First-principles data

When tetragonal BaPd₄Ga₈ in I4/mmm is calculated with DFT-r2SCAN, the unscreened plasma frequency is 4.22 eV, the root-mean-square Fermi velocity is 6.14 ×10⁵ m/s, the product of electrical resistivity ρ and carrier mean free path λ is 18.9 ×10⁻¹⁶ Ω m², the lowest free-carrier plasma energy is 3.25 eV, the maximum Drude plasma frequency is 4.63 eV and the resistivity scaling figure of merit ρλ for the best axis is 16.0 ×10⁻¹⁶ Ω m².
When orthorhombic SmNiSi₃ in Cmmm is calculated with DFT-r2SCAN, the unscreened plasma frequency is 3.99 eV, the root-mean-square Fermi velocity is 6.41 ×10⁵ m/s, the product of electrical resistivity ρ and carrier mean free path λ is 21.1 ×10⁻¹⁶ Ω m², the lowest free-carrier plasma energy is 2.56 eV, the maximum Drude plasma frequency is 4.68 eV and the resistivity scaling figure of merit ρλ for the best axis is 15.8 ×10⁻¹⁶ Ω m².
When rhombohedral YZrZn₁₇ in R3m is calculated with DFT-r2SCAN, the average QTAIM charge of Y is 1.61 e, the average QTAIM charge of Zr is 1.45 e and the average QTAIM charge of Zn is -0.18 e.
When tetragonal TiVIr₂ in P4/mmm is calculated with DFT-r2SCAN, the absolute local spin moment on V including SOC is 1.35 μ_B.
We ran DFT-r2SCAN on tetragonal Sc₅PtCu₄ in P4/mmm and found that its electronic density of states at the Fermi level N(E_F) is 0.60 per eV per atom.
We ran DFT-r2SCAN on tetragonal LiThF₅ in I4₁/a and found that its avg. Bader vol. (Li) is 3.0 Å^3, its avg. Bader vol. (Th) is 16.2 Å^3 and its avg. Bader vol. (F) is 14.1 Å^3.
We ran r2SCAN+U on rhombohedral K₂MnNb₆Cl₁₈ in R-3 and found that its CBM effective mass is 21.00 m_e.
When rhombohedral barium hexafluorozirconate in R-3m is calculated with DFT-r2SCAN, the CBM effective mass is 9.80 m_e.
When triclinic C₁₀H₈N₁₄Zn in P-1 is calculated with r2SCAN+rVV10, the H 1s orbital occupancy per atom is 0.7 and the normalized first moment of the occupied H 1s projected density of states about the VBM is -6.49 eV.
When monoclinic Nb₂VC₂ in C2/m is calculated with DFT-r2SCAN, the avg. Bader vol. (Nb) is 13.2 Å^3, the avg. Bader vol. (V) is 11.8 Å^3 and the avg. Bader vol. (C) is 11.4 Å^3.
When monoclinic CH₄LaNaO₇P₂ in P2₁/c is calculated with r2SCAN+rVV10 shifted to the HSE06 gap, the principal refractive index at 589 nm (39° from a) is 1.66, the principal refractive index at 589 nm (axis inclined 39° to c) is 1.68 and the real part of the refractive index for E ∥ b at 589 nm is 1.70.
When tetragonal Ca₃Pd₅Ga₂ in P4/mbm is calculated with DFT-r2SCAN, the unscreened Drude plasma energy is 4.69 eV, the minimum unscreened ħω_p over polarizations is 3.15 eV, the energy of the lowest-lying plasmon is 9.35 eV, the plasmonic quality factor −ε_1/ε_2 at 633 nm is 0.95, the solar energy absorption of an opaque layer is 31 % and the visible transmittance T_vis at a film thickness of 10 nm is 43 %.
When NbPt9Al2 in P4/mmm is calculated with DFT-r2SCAN, the color coordinate L* is 83, the CIELAB a* is -2, the CIELAB b* is 0.00 and the C* value in CIELAB color space is 2.
When hexagonal GdCdGa in P-62m is calculated with DFT-r2SCAN, the Gd-site V_zz is -11.5 ×10²¹ V/m², the EFG asymmetry parameter η at the Gd site is 0.78, the Gd quadrupolar coupling magnitude is 353 MHz, the highest NQR transition frequency for Gd is 194 MHz, the Cd-site V_zz is -3.39 ×10²¹ V/m² and the EFG asymmetry parameter η at the Cd site is 0.75.
We ran DFT-r2SCAN on trigonal InGeIrO₆ in P-31c and found that its first-neighbor distance r(Ge–O) is 1.89 Å, its first-neighbor distance r(Ir–O) is 1.96 Å and its first-neighbor distance r(In–O) is 2.19 Å.
When monoclinic Sr₂Co₂As₂N in C2/m is calculated with DFT-r2SCAN (remark: With all its spins parallel, the crystal lies 88 meV per spin above this order in r2SCAN, which is far less than in the model. So its spins don't follow the model, and none of these values can be relied on), the mean local plus induced spin moment per Co atom is 1.79 μ_B.